Simulation summary

wurtzite AlN with Zn on 8.33% of the cation sites and Ti on 8.33% of the cation sites, (0001) film at -2% biaxial strain, one quasi-random Al40Zn4Ti4N48 cell, single domain
functional: r2SCAN
remark: the same calculation in r2SCAN+rVV10 missed its lab check
piezoelectric constant d33,f of a clamped film (along its normal): 3.20 pm/V

3C-SiC (F-43m) with Sb on 1.56% of the Si sites (7.6×10²⁰ cm⁻³), periodic array of neutral dopants, at the undoped r2SCAN lattice, no spin-orbit coupling
functional: LAK on r2SCAN geometries
remark: not checked against measurements
number of free electrons per dopant: 1

non-crystalline In-Ga-Zn oxide with In, Ga and Zn in a 2:1:3 molar ratio
functional: r2SCAN
remark: a learned potential made the glass
share of linked metal-oxygen polyhedra that share a corner: 82 %
share of linked metal-oxygen polyhedra that share an edge: 18 %
share of linked metal-oxygen polyhedra that share a face: 0 %

magnesia, antimony incorporated on the magnesium sublattice, 1×10²⁰ cm⁻³ of defects in the +1 charge state, neglecting phonon-carrier scattering
functional: HSE06 (partly with r2SCAN force constants) + T-matrix and Boltzmann transport
remark: the same calculation in r2SCAN missed its lab check on dopants that give free carriers
lattice thermal conductivity at 300 K (with only the defect's mass change): 44.2 W/(m K)